amorphous InGaZnO4 of low density (5.24 g/cm³), 13 O atoms (those within 4 Å of the defect) at an O vacancy holding one H (charge +1; as H on metal; the missing O was bonded to 2 In and 1 Zn; nearest metals In at 2.0 Å, In at 2.1 Å, Zn at 2.2 Å, Zn at 3.1 Å and Ga at 3.2 Å) by DFT (r2SCAN) (remark: not checked against measurements; a learned potential made the glass; without the cell's charged background, about 0.2 eV higher per unit of positive charge) → mean initial-state O 1s binding-energy shift (relative to the same atoms without the defect) 0.14 eV